Task: estimate the r2SCAN result for H_i in the interfacial region of GeO$_{2}$ on Ge(001) (0.3 Å into the amorphous GeO2 from interface 1, bonded to 1 O at charge +1, bonded to 1 Ge at charge -1) (remark: one site in one model; one charge is only metastable; includes a wider rearrangement of the stack; the H stays a proton, with its electrons on the stack's own atoms; not converged with the cell's size; the same calculation in HSE06 missed its lab check).
Answer: thermodynamic transition level ε(+1/0) relative to the Ge valence band maximum 0.75 eV and thermodynamic transition level ε(0/-1) relative to the Ge valence band maximum -0.23 eV

Task: estimate the TASK result for a germanium vacancy (V_Ge) in the vicinity of the Ge(001)-Al$_{2}$O$_{3}$ interface (3.3 Å into the Ge from interface 1, the upper (001) face of Ge against Al2O3, at a site bonded to 4 Ge) (remark: one site in one model; one charge is only metastable; includes a wider rearrangement of the stack; its rebonding leaves an atom further out short of a bond; not converged with the cell's size; the same calculation in HSE06 missed its lab check).
Answer: thermodynamic transition level ε(+1/0) relative to the Ge valence band maximum -0.44 eV

Q: What does HISS give for interstitial H near the interface of SiO2 on Ge(001) (1.0 Å into the amorphous SiO2 from interface 2, bonded to 1 O at charge +1, bonded to 1 O at charge -1) (remark: one site in one model; the H stays a proton, with its electrons on the stack's own atoms; the same calculation in HSE06 missed its lab check)?
A: The thermodynamic transition level ε(+1/0) relative to the Ge valence band maximum is 0.57 eV.